Computed values

| Compound | Case | Functional | Remark | Result |
|---|---|---|---|---|
| exchange reaction WOF4(g) + SiH2Cl2(g) → WH(O)F3(g) + SiHCl2F(g) | - | ωB97X-D3(BJ) | - | entropy of reaction at 298 K and 1 bar 19.8 J/(mol K); ΔZPVE from reactants to products 0.5 kJ mol⁻¹ |
| gas-phase oxidative addition Rh[MeNC(Me)NMe](CO) + CH3CH2I → Rh[MeNC(Me)NMe](C2H5)I(CO) | Me-amd: N,N'-dimethylacetamidinate | ωB97X-D3(BJ) | - | entropy of reaction at 298 K and 1 bar -186.0 J/(mol K); ΔZPVE from reactants to products 4.6 kJ mol⁻¹ |
| the gas-phase protolysis Nb(N(CH3)2)5 + CH3OH → Nb(N(CH3)2)4(CH3O) + HN(CH3)2 | - | ωB97X-D3(BJ) | - | entropy of reaction at 298 K and 1 bar 32.4 J/(mol K); ΔZPVE from reactants to products 1.3 kJ mol⁻¹ |
| ZrCl4 + CH3C(O)OH → Zr(CH3C(O)O)Cl3 + HCl (protonolysis, gas phase) | - | ωB97X-D3(BJ) | - | entropy of reaction at 298 K and 1 bar -10.6 J/(mol K); ΔZPVE from reactants to products -12.8 kJ mol⁻¹ |
| insertion RuF5(g) + SiF2(g) → Ru(SiF3)F4(g) | - | ωB97X-D3(BJ) | a species has a lower, rearranged form | entropy of reaction at 298 K and 1 bar -166.2 J/(mol K); ΔZPVE from reactants to products 8.4 kJ mol⁻¹ |
| Rh(acac)(cod) + CH3OH → RhH(CH3O)(acac)(cod) (oxidative addition, gas phase) | acac: acetylacetonate, cod: 1,5-cyclooctadiene | ωB97X-D3(BJ) | a species has a lower, rearranged form | entropy of reaction at 298 K and 1 bar -177.3 J/(mol K); ΔZPVE from reactants to products 2.9 kJ mol⁻¹ |
| the gas-phase ligand exchange Sn(CH3)3Cl + Al(CH3)3 → Sn(CH3)4 + Al(CH3)2Cl | - | ωB97X-D3(BJ) | - | entropy of reaction at 298 K and 1 bar -7.4 J/(mol K); ΔZPVE from reactants to products 2.8 kJ mol⁻¹ |
| the gas-phase protolysis SiH(N(CH3)2)3 + HI → SiHI(N(CH3)2)2 + HN(CH3)2 | - | ωB97X-D3(BJ) | - | entropy of reaction at 298 K and 1 bar 36.5 J/(mol K); ΔZPVE from reactants to products 15.2 kJ mol⁻¹ |
| silylation Ta((CH3)3CN)(N(CH3)2)3 + SiH4 → Ta((CH3)3CN)(N(CH3)2)2(SiH3) + HN(CH3)2 in the gas phase | - | ωB97X-D3(BJ) | - | entropy of reaction at 298 K and 1 bar 49.8 J/(mol K) |
| the gas-phase oxidative addition Rh(acac)(cod) + N2H4 → Rh(acac)(NH2)2(cod) | acac: acetylacetonate, cod: 1,5-cyclooctadiene | ωB97X-D3(BJ) | - | entropy of reaction at 298 K and 1 bar -169.8 J/(mol K); ΔZPVE from reactants to products 1.8 kJ mol⁻¹ |
| exchange reaction RuH2F3(g) + AlH3(g) → RuH3F2(g) + AlH2F(g) | - | ωB97X-D3(BJ) | a species has a lower, rearranged form; a species is a high-lying doublet, not what would really form | entropy of reaction at 298 K and 1 bar 18.3 J/(mol K); ΔZPVE from reactants to products 0.8 kJ mol⁻¹ |
| gas-phase silylation MoH2Cp2 + Si2Cl6 → MoH(SiCl3)Cp2 + SiHCl3 | - | ωB97X-D3(BJ) | - | entropy of reaction at 298 K and 1 bar -5.2 J/(mol K); ΔZPVE from reactants to products 4.2 kJ mol⁻¹ |
| gas-phase formation of SiCl3OC(CH3)(O) and H2 from SiHCl3 and CH3C(O)OH by protonolysis | - | ωB97X-D3(BJ) | - | entropy of reaction at 298 K and 1 bar -50.4 J/(mol K); ΔZPVE from reactants to products -21.3 kJ mol⁻¹ |
| gas-phase protolysis TiCpCl3 + HBr → TiCpBrCl2 + HCl | - | ωB97X-D3(BJ) | - | entropy of reaction at 298 K and 1 bar -5.7 J/(mol K); ΔZPVE from reactants to products 0.8 kJ mol⁻¹ |